[r2SCAN meta-GGA] a-InGaZnO (In:Ga:Zn = 2:1:2), O atom (bonded to 2 In, 1 Ga and 1 Zn; 3.46 Å from the defect) at an O vacancy holding two H (charge 0; as two H on metals; the missing O was bonded to 3 In and 1 Zn; nearest metals In at 2.0 Å, Zn at 2.1 Å, In at 2.2 Å, In at 2.3 Å and Zn at 3.6 Å) (remark: not checked against measurements; a learned potential made the glass; with the core hole its sign may differ): initial-state O 1s core-level binding energy shift relative to the O average in the defect-free film = -0.28 eV, ΔE_B(O 1s, initial state) with respect to the same site in the defect-free cell = -0.04 eV
[r2SCAN meta-GGA] amorphous In-Ga oxide (In:Ga = 3:1), O atom (bonded to 3 In; 2.74 Å from the defect) at an O vacancy holding one H (charge +1; as H on metal; the missing O was bonded to 3 In; nearest metals In at 2.2 Å, In at 2.5 Å, In at 2.6 Å, In at 2.8 Å and Ga at 3.0 Å) (remark: not checked against measurements; a learned potential made the glass; without the cell's charged background, about 0.2 eV higher per unit of positive charge; with the core hole its sign may differ): initial-state O 1s core-level binding energy shift relative to the O average in the defect-free film = -0.06 eV, ΔE_B(O 1s, initial state) with respect to the same site in the defect-free cell = 0.23 eV